formula & space group & case & method & ²⁷Al quadrupolar coupling constant [MHz] & spin density integrated over the atom's Voronoi cell [electrons] \\
\hline
wurtzite aluminum nitride & P6_3mc & (B_Al + Y_Al) complex, charge -1, spin 1/2, about Cs symmetry, nucleus: Al with 4 N at 1.89 to 1.92 Å, 3.13 Å from the atom with the most spin, mean of 2 alike & DD-PBE0 on HSE06 geometries & -2.41 & 0.017 \\